Calculated properties

At the RPBE level, B diffusion along the coincidence interface of W(110) with N-terminated TiN(111) (matched at 14:13 surface cells, rotated by 0.8°, TiN strained by 0.8% and -2.2%) (remark: the same calculation in r2SCAN missed its lab check; an idealized interface) shows an energy difference between substitutional B and the most stable state of B there of 0.48 eV and an energy penalty for interstitial occupancy by B relative to its most stable state there of 0.00 eV. At the RPBE level, volume diffusion of boron in copper (remark: the same calculation in r2SCAN missed its lab check) shows an energy difference between substitutional B and the most stable state of B there of 0.42 eV and an energy penalty for interstitial occupancy by B relative to its most stable state there of 0.00 eV.